Compound; Space group; System; Method; Calculated smallest direct gap [eV]
rhombohedral Mg6S7Zn; R-3m; uniaxial strain ∥ [0001]: +1%; PBEsol; 2.192
monoclinic GeO8Si2Sn; Pm; -; GW (G₀W₀@PBE); 4.049